Computed values

- Ga4AlAs3PSb (space group Cm): GFN1-xTB (tight binding) energy of mixing from Ga4AlAs4Sb and Ga4AlP4Sb in the Cm structure -11.54 meV/atom